First-principles data

Within SevenNet-0 (machine-learned potential), Co3BN3 [P4/mmm] (remark: not the ground state) is found to have a volume of 9.4 Å³/atom.
CoNi₂PtRu₄ [P4/mmm] was studied in GGA-PBEsol, where its volume equals 12.5 Å³/atom.
rock-salt SrTe [Fm-3m] (+3% biaxial strain in the (001) plane) was studied in SCAN, where its volume equals 39.6 Å³/atom.
Zn8S5Se3 [P3m1] was studied in WC, where its volume equals 20.3 Å³/atom.
Within MACE-MPA-0 (machine-learned potential), GeMgO₆Sc₂ [P2₁/c] (15 GPa) is found to have a volume of 9.5 Å³/atom.
Within PBE+U, F₄MnPd [I4/mcm] is found to have a volume of 12.8 Å³/atom.
Within GGA-PBEsol, cubic F₆K₃Sc is found to have a volume of 17.8 Å³/atom.
CaCo₂Mg₉ [P6/mmm] (-1.6% uniaxial deformation along [11̄00]) was studied in GGA-PBEsol, where its volume equals 22.0 Å³/atom.
HfO₆Sr₂Ti [Pmm2] (+2.4% equibiaxial strain in (001)) was studied in SevenNet-0 (machine-learned potential), where its volume equals 13.8 Å³/atom.
NiSi₆V₂ [Immm] was studied in GGA-PBEsol, where its volume equals 14.0 Å³/atom.
Within DFT-LDA, scandium tantalate [P2₁] (+1.5% equibiaxial strain in (100)) is found to have a volume of 10.7 Å³/atom.
Within PET-MAD-S 1.6 (machine-learned potential), InGa2Al3N6 [Cm] is found to have a volume of 11.5 Å³/atom.